compound, symmetry, case, functional, remark, result
monoclinic Ca2PtSnO6, P21/c, lanthanum on the calcium site, DD-RSH-CAM, further charges may be stable, transition level above valence band (+1/0) 3.06 eV; transition level below conduction band (+1/0) 0.64 eV
stannite-type Cu2HgSiTe4(101) slab, -, "outermost layer half a plane of Hg, subsurface Te", r2SCAN+rVV10, -, outer atoms move out from slab middle (Hg) -1.16 Å